Calculated properties

Au2ReCl6 (C2/m) / r2SCAN+rVV10 / magnetization M 0.00 Bohr magnetons per atom
NiWO4 (I41md) / r2SCAN+U (remark: the magnetic order is undecided) / magnetization M 0.33 Bohr magnetons per atom
Ca9Ag2Zn7 (Pmmm) / DFT-r2SCAN / magnetization M 0.00 Bohr magnetons per atom
NaCe(CO3)2 (Pmc21) / DFT-r2SCAN (remark: the magnetic order is undecided) / magnetization M 0.10 Bohr magnetons per atom